Calculated properties

Within r2SCAN+rVV10, a PtSSe/PtTeS van der Waals heterostructure is found to have a binding energy of 15.7 meV/Å², a spacing of 3.32 Å and an interface dipole of -0.294 eV. Within r2SCAN+rVV10, an InOBr/MoTe₂ van der Waals heterostructure is found to have a binding energy of 12.5 meV/Å², a spacing of 3.68 Å and an interface dipole of 0.0210 eV. Within r2SCAN+rVV10, a SnS₂/HfNCl van der Waals heterostructure is found to have a binding energy of 12.6 meV/Å², a spacing of 3.37 Å and an interface dipole of 0.0556 eV. ZnPS3 on PtSe2 was studied in r2SCAN+rVV10, where its binding energy equals 14.3 meV/Å², its spacing equals 3.49 Å and its interface dipole equals -0.126 eV. Within r2SCAN+rVV10, a MgI₂/WSi₂N₄ van der Waals heterostructure is found to have a binding energy of 13.4 meV/Å², a spacing of 3.58 Å and an interface dipole of 0.0389 eV. Within r2SCAN+rVV10, a MoTe₂/Sb₂Te₃ van der Waals heterostructure is found to have a binding energy of 16.4 meV/Å², a spacing of 3.68 Å and an interface dipole of -0.0260 eV. Within r2SCAN+rVV10, a GaS/PtTeS van der Waals heterostructure is found to have a binding energy of 13.8 meV/Å², a spacing of 3.35 Å and an interface dipole of -0.191 eV. a BiOCl/Bi₂Te₂S van der Waals heterostructure was studied in r2SCAN+rVV10, where its binding energy equals 12.0 meV/Å², its spacing equals 3.48 Å and its interface dipole equals -0.0520 eV.